{"compound": "H interstitial near the SiO2/Si(001) interface (model 2)", "system": "1.9 Å into the Si from interface 2, bonded to 2 Si at charge +1, bonded to 1 Si at charge -1", "method": "HSE06", "remark": "one site in one model", "M_tot (spin) for charge state +1 [Bohr magnetons]": 0.00, "shortest bond length of the H atom, to Si, charge state +1 [Å]": 1.667, "net atomic charge on the H atom from IAO population analysis, charge state +1 [e]": -0.14}
{"compound": "iron interstitial embedded in the layer of an unsupported 2H-MoS2 monolayer", "method": "HSE06", "remark": "the same atoms are lower as another defect; such sites, shapes and spins missed their lab check", "net spin polarization N_↑ − N_↓ in the +2 charge state [Bohr magnetons]": 2, "d(Fe–Mo) to the nearest neighbour at q = +2 [Å]": 2.23, "Bader charge on Fe (q = +2) [e]": 0.60, "net spin polarization N_↑ − N_↓ in the +1 charge state [Bohr magnetons]": 3, "d(Fe–Mo) to the nearest neighbour at q = +1 [Å]": 2.21, "Bader charge on Fe (q = +1) [e]": 0.60}